LDA on r²SCAN+rVV10 geometries gives an unsupported 5-cation-layer ZrO2 (111) slab cleaved from the cubic Fm-3m phase (HF adsorbed on both faces, 1 per 45 Å² on each) (remark: not checked against measurements; the film left that phase as it relaxed, and what it became depends on the search; sensitive to the arrangement of H) an absolute electrostatic potential energy difference between the vacuum regions on either side of the slab of 0.00 eV.
PBEsol on r²SCAN+rVV10 geometries gives a free-standing (0001) film of 4 cation layers cut from hexagonal (P-3m1) La2O3 (indexed on a 3.9 × 3.9 × 6.1 Å cell, 2×2 cell, with 3 NH3 taken up on each face per 53 Å² cell) (remark: not checked against measurements; sensitive to the arrangement of H) an absolute electrostatic potential energy difference between the vacuum regions on either side of the slab of 0.01 eV.
HSE06 on r²SCAN+rVV10 geometries gives an unsupported 6-cation-layer HfO2 (100) slab cleaved from the cubic Fm-3m phase (H2O adsorbed on both faces, 2 per 25 Å² on each) (remark: not checked against measurements; the film left that phase as it relaxed, and what it became depends on the search; sensitive to the arrangement of H) an absolute electrostatic potential energy difference between the vacuum regions on either side of the slab of 1.27 eV.
PBEsol on r²SCAN+rVV10 geometries predicts that a freestanding GeO2 thin film with (110) surfaces and 4 cation layers derived from the orthorhombic α-PbO2-type structure (Pbcn) (orientation given for a 4.3 × 5.3 × 4.8 Å bulk cell, each surface carrying 3 adsorbed H2O per 33 Å²) (remark: not checked against measurements; some molecules are loosely bound and turn easily; sensitive to the arrangement of H) has an absolute electrostatic potential energy difference between the vacuum regions on either side of the slab of 0.01 eV.
r²SCAN on r²SCAN+rVV10 geometries gives a free-standing (011) film of 8 cation layers cut from antipolar orthorhombic (Pbca) Hf0.5Zr0.5O2 (indexed on a 10.0 × 5.2 × 5.1 Å cell, Hf and Zr in alternate planes, with 6 H2O taken up on each face per 73 Å² cell) (remark: not checked against measurements; some molecules are loosely bound and turn easily; sensitive to the arrangement of H) an absolute electrostatic potential energy difference between the vacuum regions on either side of the slab of 0.12 eV.